Simulation summary

Calculations on As<sub>2</sub>O<sub>6</sub>Pd (space group P-31m, trigonal) (+0.5% (10-10) biaxial strain) with r2SCAN yield a density of states N(E) averaged over approximately E<sub>F</sub> ± 0.2 eV of 0.444 states/eV per atom, an energy relative to the unstrained structure of 0.286 meV per atom and an average of the two in-plane principal stresses (tension taken as positive) of 1.223 GPa. With PBEsol, we obtain for CrFTe<sub>2</sub> (space group R-3m, rhombohedral) a density of states N(E) averaged over approximately E<sub>F</sub> ± 0.2 eV of 0.563 states/eV per atom, a mean carrier speed at the Fermi energy of 3.498 10⁵ m/s, a spin polarisation in the vicinity of the Fermi level of 32.63 % and a maximum local spin moment of 2.746 μB. With PBEsol, we obtain for Ir2PtAl3 (space group P4/mmm) a density of states N(E) averaged over approximately E<sub>F</sub> ± 0.2 eV of 0.205 states/eV per atom, a Voigt–Reuss–Hill shear modulus of 96.22 GPa, a modulus of elasticity (Hill average) of 253.0 GPa, an elastic tensor component C<sub>11</sub> of 403.2 GPa, an elastic tensor component C<sub>12</sub> of 114.8 GPa and an elastic tensor component C<sub>13</sub> of 189.2 GPa. Calculations on Al<sub>3</sub>AsInN<sub>3</sub> (space group Cm, monoclinic) (keeping the InAl<sub>3</sub>N<sub>3</sub>P lattice) with PBEsol yield a density of states N(E) averaged over approximately E<sub>F</sub> ± 0.2 eV of 0.136 states/eV per atom. With vdW-DF3-opt2, we obtain for the lanthanum nickel copper silicide La<sub>2</sub>NiCuSi<sub>4</sub> (space group Amm2, orthorhombic) (+2.4% (001) biaxial strain) a density of states N(E) averaged over approximately E<sub>F</sub> ± 0.2 eV of 0.316 states/eV per atom. Calculations on the samarium nickel ruthenium germanide SmNiRuGe<sub>2</sub> (space group I-4m2, tetragonal) (under 3 GPa pressure) with PBEsol+U yield a density of states N(E) averaged over approximately E<sub>F</sub> ± 0.2 eV of 0.556 states/eV per atom, a spin polarisation in the vicinity of the Fermi level of 26.95 % and a maximum local spin moment of 5.638 μB. With MS-B86bl, we obtain for intermetallic CoCu (space group Pm-3m, cubic) a density of states N(E) averaged over approximately E<sub>F</sub> ± 0.2 eV of 0.910 states/eV per atom, a mean carrier speed at the Fermi energy of 3.454 10⁵ m/s, a spin polarisation in the vicinity of the Fermi level of -63.60 % and a maximum local spin moment of 1.730 μB. With BEEF-vdW, we obtain for the uranium iridium antimonide UIrSb (space group F-43m, cubic) a density of states N(E) averaged over approximately E<sub>F</sub> ± 0.2 eV of 2.223 states/eV per atom, a mean carrier speed at the Fermi energy of 0.606 10⁵ m/s, a spin polarisation in the vicinity of the Fermi level of 99.02 %, a Voigt–Reuss–Hill shear modulus of 36.88 GPa, a modulus of elasticity (Hill average) of 100.2 GPa and an elastic tensor component C<sub>11</sub> of 182.1 GPa. With LDA, we obtain for the cobalt gold indium antimonide CoAuInSb (space group P2/m, monoclinic) a density of states N(E) averaged over approximately E<sub>F</sub> ± 0.2 eV of 0.571 states/eV per atom. Calculations on Ru2NiSi2 (space group P3m1) with OFR2 yield a density of states N(E) averaged over approximately E<sub>F</sub> ± 0.2 eV of 0.851 states/eV per atom. With r2SCAN+rVV10, we obtain for intermetallic ScNb<sub>4</sub> (space group C2/m, monoclinic) a density of states N(E) averaged over approximately E<sub>F</sub> ± 0.2 eV of 1.249 states/eV per atom. With PBEsol, we obtain for La6InPb2 (space group P-62m) a density of states N(E) averaged over approximately E<sub>F</sub> ± 0.2 eV of 1.353 states/eV per atom, a Voigt–Reuss–Hill shear modulus of 13.26 GPa, a modulus of elasticity (Hill average) of 36.30 GPa, an elastic tensor component C<sub>11</sub> of 71.08 GPa, an elastic tensor component C<sub>12</sub> of 41.72 GPa and an elastic tensor component C<sub>13</sub> of 38.79 GPa. Calculations on Fe5WSi4 (space group P4/mmm) with r2SCAN yield a density of states N(E) averaged over approximately E<sub>F</sub> ± 0.2 eV of 0.253 states/eV per atom, a Voigt–Reuss–Hill shear modulus of 158.3 GPa, a modulus of elasticity (Hill average) of 401.5 GPa, an elastic tensor component C<sub>11</sub> of 541.9 GPa, an elastic tensor component C<sub>12</sub> of 151.8 GPa and an elastic tensor component C<sub>13</sub> of 176.0 GPa. With LDA, we obtain for intermetallic Ti<sub>2</sub>V<sub>3</sub>Fe (space group R-3m, rhombohedral) a density of states N(E) averaged over approximately E<sub>F</sub> ± 0.2 eV of 0.829 states/eV per atom. With PBEsol, we obtain for intermetallic RuIr (space group Pmma, orthorhombic) a density of states N(E) averaged over approximately E<sub>F</sub> ± 0.2 eV of 0.903 states/eV per atom and a mean carrier speed at the Fermi energy of 4.988 10⁵ m/s. Calculations on the magnesium gallium boride MgGaB<sub>4</sub> (space group Immm, orthorhombic) with PBEsol yield a density of states N(E) averaged over approximately E<sub>F</sub> ± 0.2 eV of 0.184 states/eV per atom. Calculations on the hafnium molybdenum nitride Hf<sub>4</sub>MoN<sub>4</sub> (space group I4/m, tetragonal) with HSE06 yield a density of states N(E) averaged over approximately E<sub>F</sub> ± 0.2 eV of 0.117 states/eV per atom. With vdW-DF, we obtain for intermetallic Sc<sub>5</sub>Co (space group C2/m, monoclinic) (+1% (001) biaxial strain) a density of states N(E) averaged over approximately E<sub>F</sub> ± 0.2 eV of 1.351 states/eV per atom. With PBEsol, we obtain for GaS<sub>4</sub>Sb<sub>3</sub>Te<sub>2</sub> (space group Cm, monoclinic) a density of states N(E) averaged over approximately E<sub>F</sub> ± 0.2 eV of 0.249 states/eV per atom. Calculations on ZrTi2NiSi4 (space group Pm) (-3.6% biaxial strain in the (001) plane) with LDA yield a density of states N(E) averaged over approximately E<sub>F</sub> ± 0.2 eV of 0.561 states/eV per atom, an energy relative to the unstrained structure of 19.89 meV per atom and an average of the two in-plane principal stresses (tension taken as positive) of -5.368 GPa. Calculations on GeNi<sub>3</sub>Pd<sub>2</sub>Si<sub>3</sub> (space group Amm2, orthorhombic) with LAK (remark: doubtful) yield a density of states N(E) averaged over approximately E<sub>F</sub> ± 0.2 eV of 0.327 states/eV per atom. Calculations on ordered InP<sub>0.25</sub>Sb<sub>0.75</sub> (space group I222, orthorhombic) with MS-B86bl yield a density of states N(E) averaged over approximately E<sub>F</sub> ± 0.2 eV of 0.393 states/eV per atom. Calculations on Zr4NbC3N2 (space group R-3m) with r2SCAN yield a density of states N(E) averaged over approximately E<sub>F</sub> ± 0.2 eV of 0.219 states/eV per atom. Calculations on the tantalum selenide Ta<sub>2</sub>Se (space group P4/nmm, tetragonal) (-1% (001) biaxial strain) with r2SCAN+D3(BJ) yield a density of states N(E) averaged over approximately E<sub>F</sub> ± 0.2 eV of 0.623 states/eV per atom, an energy relative to the unstrained structure of 4.140 meV per atom and an average of the two in-plane principal stresses (tension taken as positive) of -3.645 GPa.